With HSE06, we obtain for Si on Ga's site with added H near the interface of Al2O3 on cation-terminated In0.5Ga0.5As(001) (3.7 Å into In₀.₅Ga₀.₅As from interface 1 (cation-terminated top (001) face of In₀.₅Ga₀.₅As, in contact with Al₂O₃)) (remark: one site in one model; this method missed its lab check) an a_iso (75As, atom with the most spin, q = +1) of 188.0 MHz.